{"formula": "gaseous Ga(OiPr)", "case": "name: isopropoxogallium", "xc": "ωB97M-V//ωB97X-D3(BJ)", "change in the cation's energy on relaxing from the neutral's geometry [eV]": -0.21}
{"formula": "gaseous ZrH", "case": "name: zirconium monohydride", "xc": "ωB97M-V//ωB97X-D3(BJ)", "remark": "a ground state's spin is unsure", "change in the cation's energy on relaxing from the neutral's geometry [eV]": -0.02, "change in the anion's energy on relaxing from the neutral's geometry [eV]": -0.01}
{"formula": "gaseous AlCl3(OH2)", "case": "name: aquatrichloroaluminium", "xc": "ωB97M-V//ωB97X-D3(BJ)", "change in the cation's energy on relaxing from the neutral's geometry [eV]": -0.78, "change in the anion's energy on relaxing from the neutral's geometry (the anion is in loosely held pieces) [eV]": -0.36}
{"formula": "gaseous Ta(NtBu)(NEt2)2", "case": "name: (tert-butylimido)bis(diethylamido)tantalum", "xc": "ωB97M-V//ωB97X-D3(BJ)", "change in the cation's energy on relaxing from the neutral's geometry (the cation is rearranged) [eV]": -0.55, "change in the anion's energy on relaxing from the neutral's geometry [eV]": -0.06}
{"formula": "gaseous WH2F2", "case": "name: difluorodihydridotungsten", "xc": "ωB97M-V//ωB97X-D3(BJ)", "remark": "a ground state's spin is unsure", "change in the cation's energy on relaxing from the neutral's geometry [eV]": -0.56, "change in the anion's energy on relaxing from the neutral's geometry [eV]": -0.21}
{"formula": "gaseous AlMe(OMe)2", "case": "name: dimethoxo(methyl)aluminium", "xc": "ωB97M-V//ωB97X-D3(BJ)", "change in the cation's energy on relaxing from the neutral's geometry [eV]": -0.57}
{"formula": "gaseous OBr2", "case": "name: oxygen dibromide", "xc": "ωB97M-V//ωB97X-D3(BJ)", "change in the cation's energy on relaxing from the neutral's geometry [eV]": -0.09, "change in the anion's energy on relaxing from the neutral's geometry [eV]": -1.00}
{"formula": "gaseous Mo(NtBu)(NH2)2", "case": "name: diamido(tert-butylimido)molybdenum", "xc": "ωB97M-V//ωB97X-D3(BJ)", "remark": "a ground state's spin is unsure", "change in the cation's energy on relaxing from the neutral's geometry [eV]": -0.06}